Computed values

4H-carborundum, Fe_Si, Si_h site, net magnetic moment 5 μB when the charge is -1 and 4 μB when it is -2; HISS + one-dimensional multiphonon theory with HSE06 coupling (remark: such values missed their lab check badly, and real capture can be far faster); direct MPE electron capture cross section at 300 K (initial charge -1): 2e-19 cm²